Computed values

Formula, Symmetry, Method, Remark, Result
Sc2CaTe4, No. 97, PBEsol, doubtful: the cell is unstable against strain in DFT, elastic stiffness c11 32.30 GPa; elastic stiffness c12 20.12 GPa; elastic stiffness c13 12.97 GPa; elastic stiffness c33 84.46 GPa; elastic stiffness c44 -14.08 GPa
Pd7Fe2Mn5, No. 123, PET-OMat-S (machine-learned potential), not the ground state, elastic stiffness c11 123.7 GPa; elastic stiffness c12 149.1 GPa; elastic stiffness c13 99.95 GPa; elastic stiffness c33 176.8 GPa; elastic stiffness c44 69.73 GPa
Ni3Ru5, No. 229, PET-OMat-S (machine-learned potential), doubtful: the cell is unstable against strain in DFT, elastic stiffness c11 190.9 GPa; elastic stiffness c12 280.4 GPa; elastic stiffness c44 167.0 GPa
SnSiP2, No. 122, PET-MAD-S 1.6 (machine-learned potential), doubtful: the cell is unstable against strain in DFT, elastic stiffness c11 103.3 GPa; elastic stiffness c12 55.69 GPa; elastic stiffness c13 31.70 GPa; elastic stiffness c33 49.89 GPa; elastic stiffness c44 21.34 GPa
LaN2, No. 225, r2SCAN, doubtful: the cell is unstable against strain in DFT, elastic stiffness c11 -2.98 GPa; elastic stiffness c12 155.8 GPa; elastic stiffness c44 36.06 GPa
InNb2Hf, No. 123, PET-OMat-S (machine-learned potential), doubtful: the cell is unstable against strain in DFT, elastic stiffness c11 141.9 GPa; elastic stiffness c12 167.1 GPa; elastic stiffness c13 102.2 GPa; elastic stiffness c33 173.0 GPa; elastic stiffness c44 54.57 GPa
NiTa, No. 221, PBEsol, doubtful: the cell is unstable against strain in DFT, elastic stiffness c11 208.2 GPa; elastic stiffness c12 241.9 GPa; elastic stiffness c44 35.51 GPa
Zn7Pt, No. 225, SevenNet-0 (machine-learned potential), -, elastic stiffness c11 120.8 GPa; elastic stiffness c12 94.25 GPa; elastic stiffness c44 -4.07 GPa
Bi2Sn2Ca, No. 194, PBEsol, doubtful: the cell is unstable against strain in DFT, elastic stiffness c11 45.29 GPa; elastic stiffness c12 23.56 GPa; elastic stiffness c13 22.22 GPa; elastic stiffness c33 39.06 GPa; elastic stiffness c44 -11.57 GPa
WLiRbO4, No. 173, PBEsol, doubtful: the cell is unstable against strain in DFT, elastic stiffness c11 35.95 GPa; elastic stiffness c12 14.80 GPa; elastic stiffness c13 13.57 GPa; elastic stiffness c33 52.30 GPa; elastic stiffness c44 -20.91 GPa
Bi2S2Te, No. 139, PBEsol, doubtful: the cell is unstable against strain in DFT, elastic stiffness c11 66.39 GPa; elastic stiffness c12 67.32 GPa; elastic stiffness c13 32.75 GPa; elastic stiffness c33 74.42 GPa; elastic stiffness c44 -189.7 GPa
MoTi4N5, I4/mmm, GFN1-xTB (tight binding), -, elastic stiffness c11 306.2 GPa; elastic stiffness c12 191.4 GPa; elastic stiffness c13 143.0 GPa; elastic stiffness c33 339.7 GPa; elastic stiffness c44 -103.5 GPa
B2 RhFe, Pm-3m, SevenNet-l3i5 (machine-learned potential), -, elastic stiffness c11 166.6 GPa; elastic stiffness c12 185.2 GPa; elastic stiffness c44 87.54 GPa
HfMnRhIr, P-42m, PET-OMat-S (machine-learned potential), -, elastic stiffness c11 205.1 GPa; elastic stiffness c12 216.9 GPa; elastic stiffness c13 146.5 GPa; elastic stiffness c33 237.0 GPa; elastic stiffness c44 82.58 GPa
SnZn4Cu5, No. 123, PET-OMAD-S (machine-learned potential), -, elastic stiffness c11 112.6 GPa; elastic stiffness c12 116.5 GPa; elastic stiffness c13 96.88 GPa; elastic stiffness c33 122.0 GPa; elastic stiffness c44 -1.23 GPa
FeNi2Ge, Fm-3m, SevenNet-0 (machine-learned potential), -, elastic stiffness c11 157.4 GPa; elastic stiffness c12 185.3 GPa; elastic stiffness c44 28.33 GPa